Computed values

crystal  symmetry  case  functional  remark  result
interstitial Cu in amorphous BN with sp²-hybridized bonding  -  q = +1, EF = Eg/2 above the VBM, average of the lowest-energy sites of all cells  HSE06 on r2SCAN geometries  not checked against measurements; the glass is a bond-switching model; the guest binds to a flaw of the glass in some cells; the glass settled further in some cells  solution energy (atomic Cu reference) -2.70 eV
SrNi3Ge2  P6_3/mmc  -  r2SCAN + Boltzmann transport  this method missed its lab check  electron mean free path λ along a at 295 K, from the ρλ product and the phonon-limited resistivity 10.8 nm; electron mean free path λ along c at 295 K, from the ρλ product and the phonon-limited resistivity 5.99 nm; a-axis electron mean free path at 295 K (current-weighted average) 11.2 nm; electron mean free path along [001], weighted by contribution to the current, at 295 K 8.30 nm
gas-phase insertion TS for WF6 + SiCl2 → W(SiCl2F)F5  -  on the singlet potential energy surface  ωB97X-D3(BJ)  -  breaking W–F bond length 1.90 Å; W–F Mayer BO (bond being broken) 0.84; distance between the W and Si atoms of the bond being made 3.22 Å; Mayer's bond order for the nascent tungsten-silicon bond 0.20; distance between the Si and F atoms of the bond being made 2.38 Å; Mayer's bond order for the nascent silicon-fluorine bond 0.14
polar orthorhombic (Pca21) HfO2 with Ca on 3.12% of the cation sites and compensating vacancies on 1.56% of the O sites  -  (111) layer under equibiaxial strain of -2%, one Hf31CaO63 special quasi-random cell, domain-wall-free switching with interchange of spacer and polar sublayers  PBEsol  not checked against measurements  energy barrier to polarisation reversal, ΔEb 59.1 meV per formula unit; energy offset of the reversed-polarization state from the starting state, without dopant migration 28.1 meV per formula unit; spontaneous polarization Ps (half the switched charge along c) 52.9 μC cm⁻²
bare Si(100), with buckled dimers (p(2×2))  -  band of the rock of CH3 bonded to Si (mixed with the antisymmetric Si-C stretch of CH3 bonded to Si; the 2nd highest in wavenumber of 3 such; 2 modes per cell) at the reacting site after the step SiMe3(NMe2) → SiMe3* + NMe2*, 1.2 nm² cell  r2SCAN+rVV10  the product may have lower forms  position of the band's lowest-lying mode in the harmonic approximation 738 cm^-1; harmonic frequency ω of the band's highest-frequency mode 745 cm^-1
amorphous InGaO_x (In/Ga = 1/1)  -  In atom (neighbours O at 2.09, 2.09, 2.10, 2.13 and 2.15 Å; nearest metal Ga at 3.20 Å; 2.33 Å from the defect) at an O vacancy (charge +2; the missing O was bonded to 3 In and 1 Ga; nearest metals Ga at 2.0 Å, In at 2.3 Å, In at 2.5 Å, In at 2.7 Å and In at 3.3 Å)  LAK on r2SCAN geometries  such values missed their lab check, which had only other elements; a learned potential made the glass  ¹¹⁵In NQCC (C_Q) 298 MHz; electric field gradient asymmetry parameter 0.52
gaseous IrHCl2  -  name: dichlorohydridoiridium  binary-encounter-Bethe (BEB) theory on Hartree-Fock orbitals with an ωB97M-V threshold  not checked against measurements; Hartree-Fock's electronic state may differ from DFT's  electron-impact TICS at 10 eV 0.0108 Å²; electron-impact TICS at 12 eV 0.176 Å²; electron-impact TICS at 15 eV 1.27 Å²; electron-impact TICS at 20 eV 3.97 Å²; electron-impact TICS at 30 eV 7.66 Å²; electron-impact TICS at 50 eV 10.7 Å²
pseudomorphic Ru/Mo(110)  -  -  RPBE  the same calculation in r2SCAN+rVV10 missed its lab check on wetting  differential formation energy per atom of monolayer 1, unstrained bulk metal reference (wetting if negative) -0.07 eV; ΔE per atom for adding monolayer 2 from unstrained bulk metal 0.51 eV; ΔE per atom for adding monolayer 3 from unstrained bulk metal 0.29 eV; first-monolayer wetting energy per unit area relative to the bulk metal (negative = wetting) -0.16 J/m²; binding energy per atom of the first monolayer relative to free atoms (positive = bound) 6.05 eV; energy per film atom to move the first monolayer from on top of the substrate to just below its top layer 0.50 eV
borosilicate glass with four B to 15 Si (modelled as Si30B8O72)  -  reaction B-O + H2O → B-OH + H-O of one molecule with one B-O bond, mean over 3 typical bonds  rev-vdW-DF2 on r2SCAN+rVV10 geometries  the same calculation in r2SCAN+rVV10 missed its lab check on reaction energies; the glass is a bond-switching model  ΔEr with respect to the isolated gas molecule and the empty glass host (exothermic if < 0) -0.22 eV
2-atom tungsten nucleus on clean TiN(111) (Ti-terminated)  -  most stable structure located, not reacted with the substrate  RPBE  the same calculation in r2SCAN+rVV10 missed its lab check; the program warned about an electronic state; the slab's magnetism may be an artefact  energy gain per atom on clustering of isolated adatoms (positive if clustering is favorable) 0.80 eV; E_detach (one atom to an isolated adatom) 1.61 eV; per-atom energy with the bulk metal as zero 1.76 eV; Eb = (E_slab + n E_atom − E_cluster/slab)/n 5.90 eV
*SiFCH3 → *SiCH3 + *F on C54-TiSi2(111) (Si-terminated)  -  -  r2SCAN+rVV10//rev-vdW-DF2  not checked against measurements  ΔrE for separately adsorbed species 0.39 eV
La on Zr's site in a stack of monoclinic ZrO2(010) between TiN(001) electrodes  -  2.7 Å from the electrode's outer plane at interface 1, at a site bonded to 1 N + 6 O, 9.2×10¹³ per cm²  PBEsol  one site in one model; the oxide holds a little charge at the Fermi level; only its sign was checked against measurements  electron Schottky barrier shift (positive if the effective work function rises) 0.02 eV